r2SCAN on r2SCAN+rVV10 geometries gives a freestanding ZrO₂ membrane with (112) faces and 8 cation layers, derived from the tetragonal P42/nmc polymorph (indices based on a 3.6 × 3.6 × 5.2 Å unit cell, F substituted for 1 O per 37 Å² on each face, 2 F per O removed) (remark: not checked against measurements; the bare film is only metastable; it may have no barrier to the lower form; only metastable) an energy change from the bare film (per O replaced by 2 F, taking up HF and giving off H2O, negative if favorable) of -3.114 eV. LDA on r2SCAN+rVV10 geometries gives a polar o-phase (Pca21) Hf₀.₅Zr₀.₅O₂ (001) film with 6 layers of metal ions and vacuum on both sides (polar c axis, alternate Hf and Zr layers, under +1.5% biaxial strain, OH⁻/H⁺ capping, 1 of each per 27 Å² cell, OH⁻ on the positive face and H⁺ on the negative face) (remark: not checked against measurements; rough, as the bare film leaves this phase) an energy change from the bare film (per pair of charges put on the faces, taking up H2O, negative if favorable) of -1.604 eV. one-shot HSE06 on r2SCAN+rVV10 orbitals and geometries gives a freestanding HfO₂ membrane with (101) faces and 5 cation layers, derived from the tetragonal P42/nmc polymorph (planes indexed in a 3.6 Å × 3.6 Å × 5.2 Å cell, 3 O → 2 N exchanges at a coverage of 1 per 45 Å² cell on each face) (remark: not checked against measurements; the bare film is only metastable; it may have no barrier to the lower form; only metastable) an energy change from the bare film (per 3 O replaced by 2 N, taking up NH3 and giving off H2O, negative if favorable) of 4.588 eV and a change in ionisation energy from the bare film (from the bulk band edge, mean of both faces) of -0.49 eV.